First-principles data

Cl3 H1 Li2 (space group R-3m, No. 166) / the Bethe-Salpeter equation for an X-ray absorption spectrum (on r²SCAN's bands) / X-ray absorption cross section at the first maximum of the lithium K edge from the Bethe–Salpeter equation 14.76 Mb
rock-salt LiH / the Bethe-Salpeter equation for an X-ray absorption spectrum (on r²SCAN's bands) / X-ray absorption cross section at the first maximum of the lithium K edge from the Bethe–Salpeter equation 8.150 Mb